Simulation summary

Within HSE06+D3, C6Br6 (P2_1/c) (+0.75% biaxial strain in the (100) plane) is found to have a mean electron mass of 0.61 electron masses. Sb2Ga2S5Se (C2) was studied in r2SCAN (remark: doubtful), where its mean electron mass equals 0.61 electron masses. Within PBEsol, ZrSi5C6 (P-4m2) is found to have a mean electron mass of 0.84 electron masses. Al4ZrGeS10 (Amm2) was studied in r2SCAN (remark: doubtful), where its mean electron mass equals 0.91 electron masses.